DFT results

LDA predicts that Pb substituting for Sn (site 1 of 2) in MoPd12Sn3 (P4/mmm) (1 in 6) has a density of states within about 0.4 eV of the Fermi level of 0.550 states/eV per atom, a spin polarisation near the Fermi level of 8.98 %, a net spin moment of the cell of 1.431 μB and a largest spin moment on one atom of 0.541 μB.
r²SCAN predicts that a v_{O}[0] center (5-fold site) in Ni3O4 (Cmmm) (28-site supercell) has a density of states within about 0.4 eV of the Fermi level of 0.277 states/eV per atom, a spin polarisation near the Fermi level of 10.30 %, a net spin moment of the cell of 15.66 μB and a largest spin moment on one atom of 1.691 μB.
HSEsol gives a neutral vanadium-on-Ti antisite defect in TiV2Ru (F-43m) (32-site supercell) a density of states within about 0.4 eV of the Fermi level of 0.907 states/eV per atom.
SOGGA predicts that a neutral Al vacancy (12-fold site) in BaPt4Al6 (P-6m2) (33-atom cell) has a density of states within about 0.4 eV of the Fermi level of 0.392 states/eV per atom.
r²SCAN gives Ir5Co9 (P3m1) a density of states within about 0.4 eV of the Fermi level of 0.858 states/eV per atom, a spin polarisation near the Fermi level of -37.10 % and a largest spin moment on one atom of 2.110 μB.
HSE06 gives Mg5NiRh5P (C2/m) (intermediate pair) a density of states within about 0.4 eV of the Fermi level of 0.219 states/eV per atom.
HSE06 gives Sr2NiCuAs2 (P-6m2) (remark: doubtful) a density of states within about 0.4 eV of the Fermi level of 0.227 states/eV per atom.
BEEF-vdW predicts that a Re_{Mo} center in V2MoAl (P42/mmc) (1 in every 8 substituted) has a density of states within about 0.4 eV of the Fermi level of 1.160 states/eV per atom.